Computed values

When Ge on Al's site next to Si on Al's site in wurtzite AlN [P63mc] (charge -1, spin 1/2, about Cs symmetry, nucleus: N with 4 Al at 1.87 to 1.91 Å, 3.39 Å from the atom with the most spin, mean of 2 alike) is calculated with PBEsol on HSE06 geometries (remark: this charge is never the stable one), the ¹⁴N isotropic hyperfine coupling constant is 9.85 MHz, the nitrogen-14 anisotropic hyperfine parameter (A∥ − a)/2 is 0.98 MHz, the ¹⁴N nuclear quadrupole coupling constant is -0.14 MHz and the spin density integrated over the atom's Voronoi cell is 0.032 electrons.